DFT results

r2SCAN gives Sr2AlSi3 (Imm2) a highest phonon energy of 51 meV. r2SCAN gives CaPtSi (P213) a highest phonon energy of 52 meV. PBEsol + spin-orbit coupling predicts that Cu2HfIn (Fm-3m, no. 225) has a highest phonon energy of 24 meV. r2SCAN predicts that Ti4Ga3Al (Pmmm) has a highest phonon energy of 44 meV. PBEsol + spin-orbit coupling gives CuGaPt6 (Fm-3m, no. 225) a highest phonon energy of 27 meV. PBEsol + spin-orbit coupling gives Bi2Tl (P6/mmm, no. 191) a highest phonon energy of 10 meV. r2SCAN gives DyGe2Pd2 (I4/mmm, no. 139) a highest phonon energy of 34 meV. r2SCAN predicts that C49 Ge2Ti has a highest phonon energy of 35 meV. r2SCAN predicts that Zr6CuBi2 (P-62m) has a highest phonon energy of 31 meV. PBEsol + spin-orbit coupling gives epsilon-CW2 a highest phonon energy of 94 meV. PBEsol + spin-orbit coupling predicts that HfTe4 (P4/mcc, no. 124) has a highest phonon energy of 22 meV. r2SCAN gives GaIr4MgSc2 (P4/mmm, no. 123) a highest phonon energy of 45 meV. r2SCAN predicts that AlSi2Tm2 (Immm, no. 71) has a highest phonon energy of 51 meV. r2SCAN gives Mg4PtRhSi2 (P-6m2, no. 187) a highest phonon energy of 51 meV. r2SCAN gives Rh5Ga6 (Immm) a highest phonon energy of 32 meV. PBEsol on HSE06 bands gives conduction electrons in wurtzite BeO (P6_3mc, no. 186) a highest phonon energy of 137 meV. PBEsol + spin-orbit coupling gives L12 LaPb3 (Pm-3m, no. 221) a highest phonon energy of 15 meV. r2SCAN gives PVZr (Pnma, no. 62) a highest phonon energy of 50 meV. r2SCAN gives Al4CoGe2Y2 (I4/mmm, no. 139) a highest phonon energy of 52 meV. PBEsol + spin-orbit coupling predicts that HfMoP (P-62m, no. 189) has a highest phonon energy of 58 meV. PBEsol + spin-orbit coupling predicts that Y3Ir2AuIn3 (P-62m) has a highest phonon energy of 23 meV. r2SCAN gives B2LaRu3 (P6/mmm, no. 191) a highest phonon energy of 83 meV. PBEsol on HSE06 bands predicts that conduction electrons in ilmenite-type CaO3Sn has a highest phonon energy of 81 meV. r2SCAN predicts that Ir3Si (I4/mcm, no. 140) has a highest phonon energy of 56 meV.